{"compound": "supported Ag_3 cluster on bare TiN(100)", "system": "lowest form found, unreacted with the surface", "method": "r2SCAN+rVV10", "remark": "this method missed its lab check", "binding energy per atom relative to isolated adatoms (positive = bound) [eV]": 0.42, "detachment energy of one atom to an isolated adatom [eV]": 0.86, "E_f/atom, referenced to the bulk metal [eV]": 1.18, "cohesive energy per atom of the adsorbed cluster, including its bonding to the surface, vs. free atoms (positive = bound) [eV]": 1.99}
{"compound": "Ni ad-cluster of 2 atoms on Si(111) with full H termination, one H to each top Si atom", "system": "lowest form found, including any reaction with the surface", "method": "r2SCAN+rVV10", "remark": "this method missed its lab check; an atom lies within the surface; includes the cost of raising sunken adatoms to the surface; it reacts with the surface, and a lower structure may well be missing", "binding energy per atom relative to isolated adatoms (positive = bound) [eV]": -0.21}
{"compound": "a 2-atom Al cluster on α-cristobalite SiO2(101) with 4.9 single silanols per nm²", "system": "lowest form found, unreacted with the surface", "method": "DFT (PBEsol)", "remark": "the same calculation in r2SCAN+rVV10 missed its lab check", "binding energy per atom relative to isolated adatoms (positive = bound) [eV]": 0.46, "detachment energy of one atom to an isolated adatom [eV]": 0.93, "E_f/atom, referenced to the bulk metal [eV]": 2.55, "cohesive energy per atom of the adsorbed cluster, including its bonding to the surface, vs. free atoms (positive = bound) [eV]": 1.26}